First-principles data

Q: What does r2SCAN with semicore states give for an O atom (bonded to 2 In and 2 Ga at 1.93 to 2.40 Å) in amorphous In-Ga oxide (In:Ga = 1:5) (defect-free, quenched sample 7) (remark: such values missed their lab check; a learned potential made the glass; the sign means little, as η is near 1)?
A: The quadrupole coupling C_Q of ¹⁷O is -2.63 MHz.

Q: What does r2SCAN ΔSCF on r2SCAN+rVV10 geometries give for a surface O atom (bonded to Zn, and to W of the adsorbate; 2.0 Å above the adsorbate-free surface's top heavy atom) beside the adsorbed product of the step WF5* → WF4* + F* (earlier: WF6 dissociates at its bond to F) on pristine (10-10)-oriented slab of wurtzite-phase ZnO (at a coverage of 0.75/nm²) (remark: its lab check passed, but had no case like this; the product may have lower forms; less sure, as electrons probably drifted into a level that the hole pulls down)?
A: The core-level O 1s binding energy (from the vacuum level of the adsorbate-free surface, calibrated to one measured line) is 536.87 eV, the core-level O 1s binding-energy shift (relative to the substrate's own line) is 1.40 eV and the final-state (screening) part of the O 1s shift (relative to the substrate's own line) is 0.26 eV.

Task: estimate the r2SCAN+rVV10 result for a single Co adatom on Mo(110) with Au in a quarter of its top layer (remark: this method missed its lab check on metal adatoms; functionals disagree on its spin; the added element's arrangement is assumed).
Answer: adsorption energy from the free atom (negative if bound) -4.199 eV

Task: estimate the r2SCAN ΔSCF on HSE06 geometries result for a Si atom (bonded to 3 O at 1.67 to 1.74 Å and 1 Hf at 2.82 Å; 1.3 Å from the defect's centre; 0.7 Å into the amorphous SiO2 from the interface) at an O vacancy (charge 0; 0.6 Å into the amorphous SiO2 from the interface) in a stack of interface model of monoclinic HfO2(001) on a-SiO2 (remark: atoms' shifts narrowly missed their lab check; one small model of the interface; the frozen core made Si's shifts 12% too large in test molecules).
Answer: core-level Si 2p binding-energy shift (relative to the same atom without the defect) -1.21 eV

Q: What does ωB97M-V/SMD//B3LYP-D4 give for the second TS of hydrolytic In–As bond scission by H2O in aqueous In(OH)2(H2O)-AsH2 (a molecular model of InAs) (4 further explicit waters, in pure water, hydrolysis; at this point: In-As breaks)?
A: The In-As Wiberg bond order (bond to the leaving group) is 0.15, the intrinsic atomic orbital charge on the central In is 1.53 e and the intrinsic atomic orbital charge on the leaving As is 0.16 e.

Task: estimate the DFT (r2SCAN) result for an In atom (bonded to 6 O; 2.38 Å from the defect) at an O vacancy (charge +2; the missing O was bonded to 2 In and 2 Ga; nearest metals Ga at 2.3 Å, Ga at 2.3 Å, In at 2.4 Å, In at 2.4 Å and In at 3.6 Å) in amorphous In-Ga oxide (In:Ga = 2:1) (remark: such values missed their lab check, which had only other elements; a learned potential made the glass).
Answer: quadrupole coupling C_Q of ¹¹⁵In 187 MHz and field-gradient asymmetry η 0.67

Task: estimate the LC-ωPBE-D3(BJ)/SMD//B3LYP-D4 with no outer waters result for the aqueous conversion of [Hf(C6H5O)(OH)3(H2O)2] (distorted octahedral, singlet, ligand bound by 1 phenolic O) to [Hf(C6H5O)(OH)3(H2O)3] (pentagonal bipyramidal, singlet, ligand bound by 1 phenolic O) (balanced by liquid water; ligand, in any protonation state: phenolate) (remark: not checked against measurements).
Answer: standard Gibbs energy change at 25 °C 30.2 kJ/mol

Task: estimate the rev-vdW-DF2//r2SCAN+rVV10 result for GaN(0001) with OH on three of every four top Ga atoms and H2O on the fourth, with adsorbed WCl5 (coverage 0.95 per nm², reacted: split into WOCl4 (with O from the surface, unbound) and Cl (on Ga), 1 W-Cl bond opened) (remark: not checked against measurements; the slab has an unscreened polarization field; the surface is metastable, as it has a lower form; other products may be lower).
Answer: reactive adsorption energy from the gas (negative if exothermic) -1.98 eV

Q: What does r2SCAN + one-dimensional multiphonon theory with HSE06 coupling give for a H interstitial in ZnTe (net magnetization 0 μB (q = +1), 1 μB (q = 0)) (remark: one charge is never the lowest (negative U); such values missed their lab check badly, and real capture can be far faster)?
A: The direct multiphonon capture cross-section at 300 K (electron capture at charge +1) is 9.8e-14 cm².

Task: estimate the DFT-PBEsol result for an In monomer on Au(111) (remark: the same calculation in r2SCAN+rVV10 missed its lab check on barriers).
Answer: hopping diffusion barrier in the easiest direction 0.068 eV and barrier for exchange with a surface atom 0.797 eV

Task: estimate the DD-PBE0 on HSE06 geometries result for F on O's site next to S on O's site in α-quartz SiO2 (P3221) (charge 0, spin 1/2, about C1 symmetry, nucleus: S with 2 Si at 2.07 to 2.11 Å, part of the defect, 2.11 Å from the atom with the most spin) (remark: this charge is never the stable one; the isotropic part lacks core polarization).
Answer: isotropic ³³S hyperfine coupling a 11.2 MHz and axial ³³S hyperfine coupling b (A∥ = a + 2b) 15.9 MHz

Q: What does r2SCAN+rVV10 give for the band of the wag of CH2 bonded to two C (one mode per cell) at the reacting site after the step O-H* + Si(nPr)Cl3 → O-Si(nPr)Cl2* + HCl on hydroxyl-terminated monoclinic HfO2(-111) with 2.3 terminal and 2.3 bridged OH per nm² (1.3 nm² surface cell) (remark: not checked against measurements; the product may have lower forms)?
A: The infrared intensity (per cell, field normal to the surface) is 1.8 km/mol.

Task: estimate the DFT (r2SCAN) result for the fcc Rh(111) / Rh2Si-terminated MnP-type RhSi(101) junction (stack given from the bottom up, 12/3 in-plane cell matching, maximum strain 2.4%, parallel close-packed rows) (remark: an idealized interface).
Answer: interlayer spacing (between the lower Rh and the upper RhSi) 2.15 Å

Task: estimate the TASK result for a regular Si-Si bond with added O near the interface of Si4O5N2 on Si(001) (0.1 Å into the amorphous Si4O5N2 from interface 2) (remark: one site in one model; shallow levels aren't counted; the defect moves or rebonds away from this site).
Answer: stable charge across the gap of Si 0.00 e

Task: estimate the HISS result for a W interstitial in GaAs (net magnetization 1 μB (q = +1), 0 μB (q = 0)) (remark: from an extrapolated curve; such barriers missed their lab check, and real ones can be far lower).
Answer: classical capture barrier from the configuration-coordinate curves (hole capture at charge 0) 1.85 eV

Q: What does PBE0-D3(BJ)/SMD//B3LYP-D4 give for the breaking of the Si-Ge bond in a cluster model of SiGe, SiH2(GeH3)-GeH3, on reaction with HF in the aqueous phase (1 M etchant, 2 more waters treated explicitly, associative channel) (remark: this method missed its lab check; the change with temperature is unreliable; ωB97M-V's barriers for Ge and SiGe are far above those from measured etch rates)?
A: The log10 of the Eyring rate per bond in s⁻¹ (80 °C, 1 mol/L of etchant) is -4.4.

Q: What does HSE06 on r2SCAN geometries give for Co interstitial in a-TiSi2O6 (0 charge state, average over supercells) (remark: not checked against measurements; a learned potential made the glass; charge or spin leaves the guest in some cells)?
A: The barrier to migrate 10 Å from its lowest site is 0.49 eV.

Task: estimate the r2SCAN + T-matrix and Boltzmann transport result for Gd incorporated on the Zn sublattice in rhombohedral ZnInGaO4 (R3m, #160) (ordered model, q = +1, n_def = 1×10²⁰ cm⁻³, without phonon-carrier scattering) (remark: this method missed its lab check on dopants that give free carriers; the defect's scattering is probably a little low; the real, disordered material conducts heat much less well).
Answer: mean phonon-defect scattering rate (0.5 THz) 0.12 ns⁻¹, mean phonon-defect scattering rate (1 THz) 2.9 ns⁻¹, mean phonon-defect scattering rate (1.5 THz) 46 ns⁻¹, mean phonon-defect scattering rate (2 THz) 160 ns⁻¹, mean phonon-defect scattering rate (3 THz) 69 ns⁻¹ and mean phonon-defect scattering rate (4 THz) 51 ns⁻¹

Task: estimate the G0W0@ωB97X-D3(BJ)//ωB97X-D3(BJ) result for gaseous PO2 (name: phosphorus dioxide) (remark: not checked against measurements).
Answer: binding energy of occupied level 1 (counted from the highest, with levels of like energy grouped) 11.7 eV, binding energy of occupied level 2 (counted from the highest, with levels of like energy grouped) 13.0 eV, binding energy of occupied level 3 (counted from the highest, with levels of like energy grouped) 13.4 eV, binding energy of occupied level 4 (counted from the highest, with levels of like energy grouped) 15.2 eV, binding energy of occupied level 5 (counted from the highest, with levels of like energy grouped) 15.3 eV and binding energy of occupied level 6 (counted from the highest, with levels of like energy grouped) 15.7 eV

Q: What does LAK on r2SCAN geometries give for an O atom (bonded to 3 Ga; 3.81 Å from the defect) at interstitial H (charge +1; as a hydroxyl; nearest metals Zn at 2.4 Å, Ga at 2.5 Å, Ga at 2.5 Å, In at 2.7 Å and In at 2.8 Å) in amorphous In-Ga-Zn oxide (In:Ga:Zn = 1:4:1) (remark: such values missed their lab check; a learned potential made the glass)?
A: The quadrupole coupling C_Q of ¹⁷O is -3.97 MHz.

Task: estimate the DFT (LDA) result for a bilayer of GaSe-type In2SSe (Se-In-In-S from the bottom) on GaSe-type In2SSe (S-In-In-Se from the bottom) in AbbA AccA stacking (stacking sequence read from the bottom up, capital letters denote anions) (remark: not checked against measurements).
Answer: energy relative to AbbA BaaB stacking 70.27 meV per unit cell and interlayer spacing between the facing atomic planes 3.667 Å

Q: What does DFT (r2SCAN) give for a pair of substitutional Mn and P atoms on the Cu sublattice of cubic Cu (Fm-3m, #225) (separated by 3.59 Å, their lattice sites by 3.57 Å, 4 host atoms adjacent to both, 108-site supercell)?
A: The magnetic moment of Mn is 3.94 μB and the magnetic moment of P is 0.01 μB.

Q: What does DFT (r2SCAN) give for Ar interstitial migration in cubic Mo3Si (Pm-3n, #223) (highest-energy TS for 3D migration, Ar coordination: 1 Si + 4 Mo)?
A: The Bader charge of Ar is -0.55 e and the Bader volume of Ar is 12.5 Å³.

Q: What does DFT-PBEsol give for rutile TiO2 codoped with 1 Sc_Ti and 1 Cl_O per 16 f.u. (space group Cm, lowest-energy configuration sampled, fully relaxed at zero pressure) (remark: not checked against measurements; the rutile cell can't hold a distortion that may lower it)?
A: The lowest zone-center optical phonon (48-atom cell, no LO-TO splitting) is 63 cm-1 and the highest zone-center optical phonon (48-atom cell, no LO-TO splitting) is 817 cm-1.